Simulation summary

| crystal | system | method | remark | result |
|---|---|---|---|---|
| aqueous-phase conversion of [AuCl2(H2O)2]⁺ to [AuCl2(OH)(H2O)] with release of H⁺ | - | r²SCAN-D4/SMD//B3LYP-D4 with no outer waters and a literature proton hydration energy | the same calculation in ωB97M-V/SMD missed its lab check; the method's mean absolute error on like measurements is 4.0 log units | acid ionization constant (pK_a) at 25 °C -7.9 |
| a single Cu adatom on Co(0001) under 3% of biaxial tension | - | RPBE | - | shortest adatom–Co bond length at the saddle point of the hop with the lowest activation energy 2.38 Å; Δz from the clean surface's topmost atom, at the saddle point of the hop with the lowest activation energy 1.93 Å; net Bader charge at the saddle point of the lowest-energy hopping path -0.03 e; unsigned Hirshfeld spin moment of the adatom in the transition state for the easiest hop 0.06 μ_B |
| low-density a-InGaZnO4 (ρ = 5.24 g/cm³) | 24 In atoms, pristine structure from quench run 6 | r²SCAN | such values missed their lab check, which had only other elements; a learned potential made the glass | site-averaged absolute value of C_Q for ¹¹⁵In (all In sites) 218 MHz; mean absolute value of C_Q (e²qQ/h) for ¹¹⁵In in the 16 InO5 polyhedra 238 MHz; mean absolute value of C_Q (e²qQ/h) for ¹¹⁵In in the 8 InO6 polyhedra 178 MHz |
| Y,Ge-codoped t-ZrO2 (P42/nmc) with 6.25% Y and 3.12% Ge on the cation sublattice and 1.56% of O sites vacant for charge compensation | stress-free, Zr29Y2GeO63 SQS supercell, one configuration | HSE06 on r²SCAN+rVV10 geometries | not checked against measurements | calculated VBM–CBM gap (counting any defect levels) 5.69 eV |